Simulation summary

* Mn2Ni3Sn2 in P-4m2, (100) surface, slab: large: RPBE RPBE adsorption energy of H -0.49 eV, ΔE_ads(CH3) at the RPBE level 0.73 eV, RPBE-calculated ΔE_ads(H) − ΔE_ads(CH3) -1.22 eV
* AlBO3 in C2/c, monoclinic: r2SCAN+rVV10 crystal density 3.82 g/cm3, decomposition energy ΔEd (compound minus competing phases) 45 meV atom⁻¹, cohesion energy 6.69 eV per atom
* Ge3KMn5 in Cmcm, orthorhombic: r2SCAN total magnetic moment per atom 0.0 μB/atom
* BeCdGaLiO4 in Pc, monoclinic, point defect H_i: the study of a defect in DD-RSH-CAM (with r2SCAN's lattice and size correction) Hi donor transition level below the CBM, calculated with DD-RSH-CAM 0.39 eV, DD-RSH-CAM acceptor ionisation energy of the defect, measured from the valence band edge 5.21 eV, depth of the deepest CTL from the closest band edge (DD-RSH-CAM functional) 0.39 eV, formation energy of interstitial H⁺ with the Fermi level at the valence band maximum (DD-RSH-CAM, H2 gas reference) -3.04 eV